Crystal  Theory  Result
⅔ CN + ⅓ Sb on the Si face of 3C-SiC(111) at −1% strain  Ours   (r2SCAN)  ionisation potential 9.29 eV; electron affinity 7.64 eV
Si(111) with mixed Cl/H/SiH₃ termination (1/3 ML each) under +0.7% strain  VASP (HSE06)  ionisation potential 5.35 eV; electron affinity 4.23 eV
−2% strained diamond (111) with a mixed 2:1 H/OH termination  HSE06 hybrid DFT  ionisation potential 4.30 eV
⅓ F + ⅓ H + ⅓ NC on diamond (111)  VASP (HSE06)  ionisation potential 9.22 eV; electron affinity 3.91 eV
Si(111) with mixed H/I/OCH₃ termination (1/3 ML each) under −1.5% strain  HSE06 hybrid DFT  ionisation potential 4.81 eV; electron affinity 3.82 eV
⅓ As + ⅓ CH3 + ⅓ Sb on Si(111) at +1.4% strain  Ours   (r2SCAN)  ionisation potential 4.64 eV; electron affinity 3.98 eV
(111) diamond surface with 2/3 ML N and 1/3 ML H coverage at a strain of −2%  Ours   (r2SCAN)  ionisation potential 5.43 eV; electron affinity 1.04 eV
1:1:1 As/CN/P-terminated Ge(111) surface (ε = +0.5%)  Ours   (r2SCAN)  ionisation potential 6.81 eV; electron affinity 6.57 eV